DFT results

According to optB88-vdW//r2SCAN+rVV10, the reaction [C2H3O2]* + Hf(OtBu)4 → OtBu* + [C2H3O2]Hf(OtBu)3* (Hf(OtBu)4 = tetrakis(tert-butoxo)hafnium) at a full inhibitor layer of acetic acid (bound by AcOH + OH* → C2H3O2* + H2O; 6.7 per nm²), less one molecule per cell, on amorphous HfO$_2$ with 6.7 OH per 100 Å² of surface (1.19 nm² periodic slab model) (remark: not checked against measurements; from a constrained structure, not a true saddle; one patch of a glass that a learned potential made; other bonds change too) has a transition-state energy (relative to the separated reactants) of 0.35 eV.
At the r2SCAN+rVV10 level, the reaction Ta(NtBu)(NMe2)3 → C10H26N4Ta* + H* (by C-H scission; Ta(NtBu)(NMe2)3 = (tert-butylimido)tris(dimethylamido)tantalum) at a full inhibitor layer of butanethiol (bound by BuSH → C4H9* + S* + ½ H2; 2.7 per nm²) on bare tungsten(110) (1.48 nm² periodic slab model) (remark: not checked against measurements) shows a transition-state energy (relative to the separated reactants) of 0.47 eV, an activation barrier (from the adsorbed state) of 1.39 eV, a shift of the transition-state energy by the inhibitor (inhibited less uninhibited surface, each at its best site) of 4.50 eV and a reaction energy (from the separated reactants to the adsorbed products) of 0.00 eV.
According to rev-vdW-DF2//r2SCAN+rVV10, the reaction O-H* + Ru(EtCp)2 → O-Ru(EtCp)* + EtCpH (Ru(EtCp)2 = bis(ethylcyclopentadienyl)ruthenium) at a full inhibitor layer of 1,3-dimethylimidazol-2-ylidene (bound by IMe + H* → C5H9N2*; 0.7 per nm²) on methylated amorphous SiO$_2$ with 2.8 Si-CH$_3$/nm² and 1.4 OH/nm² (model of SiOCH) (1.45 nm² periodic slab model) (remark: not checked against measurements; one patch of a glass that a learned potential made; the slab may have a lower form) has a transition-state energy (relative to the separated reactants) of 1.45 eV, an activation barrier (from the adsorbed state) of 2.29 eV, a shift of the transition-state energy by the inhibitor (inhibited less uninhibited surface, each at its best site) of 0.24 eV, a reaction energy (from the separated reactants to the adsorbed products) of 0.55 eV and a reaction energy (from the separated reactants to the separated products) of 2.03 eV.
According to r2SCAN on r2SCAN+rVV10 geometries, the reaction Si-H + H2 → Si-H + H2 of one molecule with one Si-H bond in hydrogenated amorphous silicon carbide (a-SiC:H, 42 at.% H, Si$_{40}$C$_{44}$H$_{60}$ cell) (single site chosen for low product energy, bond length: 1.5 Å, attacked Si coordination: 1 H + 3 C, leaving H coordination: 1 Si) (remark: barely checked against measurements; the glass is a bond-switching model; other bonds change too; probably about 0.2 eV too low, to judge by coupled cluster on molecules) has a transition-state energy (relative to the free gas and the empty glass) of 2.75 eV and an activation barrier (from the molecule's lowest state beside the bond) of 2.73 eV.
According to ωB97M-V//r2SCAN+rVV10, the reaction [C2H3O2]* + RuCpEt(CO)2 → [C2H3O2]Ru(C5H5)Et(CO)* + CO (RuCpEt(CO)2 = dicarbonyl(cyclopentadienyl)(ethyl)ruthenium) at a full inhibitor layer of acetic acid (bound by AcOH + NH2* → C2H3O2* + NH3; 4.3 per nm²), less one molecule per cell, on a-Si$_3$N$_4$ slab terminated by NH$_2$ (4.3 nm⁻²) and NH (4.3 nm⁻²) (1.16 nm² periodic slab model) (remark: not checked against measurements; an unconfirmed saddle; its edge-sharing tetrahedra may be unusually reactive; one patch of a glass that a learned potential made; the slab has a lower form) has a transition-state energy (relative to the separated reactants) of 1.76 eV and an activation barrier (from the adsorbed state) of 2.70 eV.
At the r2SCAN+rVV10 level, the reaction Ru(EtCp)2 → C14H17Ru* + H* (by C-H scission; Ru(EtCp)2 = bis(ethylcyclopentadienyl)ruthenium) at a full inhibitor layer of benzenethiol (bound by PhSH → C6H5* + S* + ½ H2; 1.9 per nm²), less one molecule per cell, on bare ruthenium(0001) (1.57 nm² periodic slab model) (remark: not checked against measurements; an unconfirmed saddle; the inhibitors move aside, over an unknown barrier) shows a transition-state energy (relative to the separated reactants) of -0.45 eV, an activation barrier (from the adsorbed state) of 1.19 eV and a shift of the transition-state energy by the inhibitor (inhibited less uninhibited surface, each at its best site) of 1.84 eV.
According to PBE0-D3(BJ) on r2SCAN+rVV10 geometries, the reaction Si-N + H2S → Si-SH + H-N of one molecule with one Si-N bond in a-SiCN:H with 39 at.% H (modeled as Si$_{36}$N$_{22}$C$_{28}$H$_{54}$) (attack on one representative Si center with 1 H, 1 N and 2 C neighbors, breaking its 1.81 Å bond to the N that bridges 3 Si at 109° and 123° to that bond) (remark: barely checked against measurements; the glass is a bond-switching model; probably about 0.2 eV too low, to judge by coupled cluster on molecules; includes a lasting rearrangement of the glass) has a transition-state energy (relative to the free gas and the empty glass) of 1.09 eV.
According to HSE06-D3(BJ)//r2SCAN+rVV10, the reaction O-H* + MoCl5 → O-MoCl4* + HCl at a full inhibitor layer of (dimethylamino)trimethylsilane (bound by SiMe3(NMe2) + H* → SiC3H9* + C2H7N; 2.7 per nm²), less one molecule per cell, on amorphous WO$_3$ with 4.1 OH/nm² (model of the native oxide on W) (1.46 nm² periodic slab model) (remark: not checked against measurements; from a constrained structure, not a true saddle; its electronic state is in doubt; may be too low, as electrons probably enter the slab's coarsely sampled conduction band; one patch of a glass that a learned potential made) has a transition-state energy (relative to the separated reactants) of 0.63 eV, an activation barrier (from the adsorbed state) of 1.63 eV and a shift of the transition-state energy by the inhibitor (inhibited less uninhibited surface, each at its best site) of 0.88 eV.
According to r2SCAN on r2SCAN+rVV10 geometries, the reaction Ti-O + NH3 → Ti-NH2 + H-O of one molecule with one Ti-O bond in amorphous TiO$_2$ network (3-bond average, typical sites) (remark: barely checked against measurements; a learned potential made the glass; probably about 0.2 eV too low, to judge by coupled cluster on molecules; the search is unsure in glasses with a metal; at some sites the attacked bond doesn't fully break) has a transition-state energy (relative to the free gas and the empty glass) of 2.54 eV.
At the HSE06-D3(BJ)//r2SCAN+rVV10 level, the reaction Hf(NMe2)4 → Hf(NMe2)3* + NMe2* (Hf(NMe2)4 = tetrakis(dimethylamido)hafnium) at a full inhibitor layer of butanethiol (bound by BuSH + OH* → C4H9S* + H2O; 4.1 per nm²), less one molecule per cell, on amorphous MoO3 with 4.1 OH per nm² (a model of molybdenum's native oxide) (1.46 nm² cell) (remark: not checked against measurements; from a constrained structure, not a true saddle; one patch of a glass that a learned potential made) shows a transition-state energy (relative to the separated reactants) of -0.61 eV, an activation barrier (from the adsorbed state) of 0.16 eV and a shift of the transition-state energy by the inhibitor (inhibited less uninhibited surface, each at its best site) of 0.20 eV.
According to rev-vdW-DF2//r2SCAN+rVV10, the reaction Hf(NMe2)4 → C8H23HfN4* + H* (by C-H scission, on the surface's metal atoms; Hf(NMe2)4 = tetrakis(dimethylamido)hafnium) at a full inhibitor layer of butanethiol (bound by BuSH → C4H9S* + ½ H2; 5.6 per nm²) on clean TiN (100) facet (1.78 nm² periodic slab model) (remark: not checked against measurements; from a constrained structure, not a true saddle; the inhibitors move aside, over an unknown barrier; the reference layer relaxed to a lower form) has a transition-state energy (relative to the separated reactants) of 5.29 eV and a shift of the transition-state energy by the inhibitor (inhibited less uninhibited surface, each at its best site) of 6.80 eV.
At the r2SCAN+rVV10 level, the reaction Ru(tmm)(CO)3 → Ru(tmm)(CO)2* + CO (Ru(tmm)(CO)3 = tricarbonyl(trimethylenemethane)ruthenium) at a full inhibitor layer of ethanol (bound by EtOH + OH* → C2H5O* + H2O; 4.7 per nm²) on amorphous Ta2O5 with 4.7 OH per nm² (1.27 nm² cell) (remark: not checked against measurements; a surface atom is drawn up, over an unknown barrier; from a constrained structure, not a true saddle; one patch of a glass that a learned potential made; the slab has a lower form) shows a transition-state energy (relative to the separated reactants) of 3.13 eV, an activation barrier (from the adsorbed state) of 3.66 eV and a shift of the transition-state energy by the inhibitor (inhibited less uninhibited surface, each at its best site) of 2.44 eV.
According to r2SCAN+rVV10, the reaction Si-Si + HF → Si-F + H-Si of one molecule with one Si-Si bond in hydrogenated amorphous silicon, with 10% H (modelled as H12Si108) (at one 2.37 Å bond picked as typical, with the attacked Si bonded to 4 Si, and the leaving Si to 4 Si at angles of 90°, 96° and 116° to the bond) (remark: barely checked against measurements; a learned potential made the glass; some cells of the glass have a lower form; probably about 0.2 eV too low, to judge by coupled cluster on molecules; the highest of 2 saddles) has a transition-state energy (relative to the free gas and the empty glass) of 1.28 eV.
According to r2SCAN+rVV10, the reaction Mo(NMe2)4 → C8H23MoN4* + H* (by C-H scission; Mo(NMe2)4 = tetrakis(dimethylamido)molybdenum) at a full inhibitor layer of butanethiol (bound by BuSH → C4H9S* + ½ H2; 5.9 per nm²), less one molecule per cell, on bare molybdenum(110) (1.54 nm² periodic slab model) (remark: not checked against measurements; a higher saddle may lie on the way; an unconfirmed saddle) has a transition-state energy (relative to the separated reactants) of 2.74 eV and a shift of the transition-state energy by the inhibitor (inhibited less uninhibited surface, each at its best site) of 6.68 eV.
According to rev-vdW-DF2//r2SCAN+rVV10, the reaction Cu(hfac)2 → Cu(hfac)* + hfac* (Cu(hfac)2 = bis(hexafluoroacetylacetonato)copper) on bare Cu(111) (1.48 nm² cell) (remark: r2SCAN+rVV10 missed its lab check on barriers) has a transition-state energy (relative to the separated reactants) of -1.33 eV and a largest barrier from a minimum on the path itself of 0.16 eV.
At the optB88-vdW//r2SCAN+rVV10 level, the reaction [CHO2]* + MoO2Cl2 → Cl* + [CHO2]MoO2Cl* at a full inhibitor layer of HCOOH (bound by HCOOH + OH* → CHO2* + H2O; 4.5 per nm²), less one molecule per cell, on amorphous Al$_2$O$_3$ with 7.2 OH per 100 Å² of surface (1.11 nm² periodic slab model) (remark: not checked against measurements; one patch of a glass that a learned potential made; other bonds change too; the slab has a lower form) shows a transition-state energy (relative to the separated reactants) of 0.00 eV, an activation barrier (from the adsorbed state) of 0.94 eV and a reaction energy (from the separated reactants to the adsorbed products) of -0.46 eV.
At the r2SCAN+rVV10 level, the reaction O-H* + Ru(EtCp)2 → O-Ru(EtCp)* + EtCpH (Ru(EtCp)2 = bis(ethylcyclopentadienyl)ruthenium) at a full inhibitor layer of 3-hexyne (bound by hexyne + H* → C6H11*; 3.0 per nm²), less one molecule per cell, on hydroxylated m-ZrO$_2$($\bar{1}$11), bridging OH coverage 4.5 nm⁻² (1.33 nm² periodic slab model) (remark: not checked against measurements; the reference layer relaxed to a lower form) shows a transition-state energy (relative to the separated reactants) of 1.27 eV, an activation barrier (from the adsorbed state) of 2.07 eV, a shift of the transition-state energy by the inhibitor (inhibited less uninhibited surface, each at its best site) of 0.49 eV, a reaction energy (from the separated reactants to the adsorbed products) of 1.09 eV and a reaction energy (from the separated reactants to the separated products) of 2.35 eV.
According to ωB97M-V//r2SCAN+rVV10, the reaction Mo(NtBu)2(NMe2)* + H2 → MoH(NtBu)2* + HNMe2 on AlN(0001), with NH2 on three in four of the top Al atoms and NH3 on the rest, carrying the product of N-H* + Mo(NtBu)2(NMe2)2 → N-Mo(NtBu)2(NMe2)* + HNMe2 (1.00 nm² periodic slab model) (remark: not checked against measurements; the polar slab has an unscreened field; the precursor's own reaction is doubtful; the reference surface relaxed to a lower form) has a transition-state energy (relative to the separated reactants) of 1.77 eV, a reaction energy (from the separated reactants to the adsorbed products) of 0.09 eV, a reaction energy (from the separated reactants to the separated products) of 0.62 eV and a desorption energy of the gaseous product of 0.53 eV.
At the rev-vdW-DF2//r2SCAN+rVV10 level, the reaction [C5H7O2]* + Ru(tmm)(CO)3 → [C5H7O2]Ru(tmm)(CO)2* + CO (Ru(tmm)(CO)3 = tricarbonyl(trimethylenemethane)ruthenium) at a full inhibitor layer of acetylacetone (enol) (bound by Hacac → C5H7O2* + ½ H2; 2.7 per nm²) on bare cobalt(0001) (1.47 nm² periodic slab model) (remark: not checked against measurements; an unconfirmed saddle) shows a transition-state energy (relative to the separated reactants) of 1.76 eV and an activation barrier (from the adsorbed state) of 2.20 eV.
According to r2SCAN+rVV10, the reaction P=O + HF → P(F)-OH of one molecule with one P=O bond in phosphosilicate glass with one P to eight Si (modelled as Si32P4O74) (mean over 3 typical bonds) (remark: barely checked against measurements; the glass is a bond-switching model; probably about 0.2 eV too low, to judge by coupled cluster on molecules) has a transition-state energy (relative to the free gas and the empty glass) of 0.50 eV and an activation barrier (from the molecule's lowest state beside the bond) of 1.23 eV.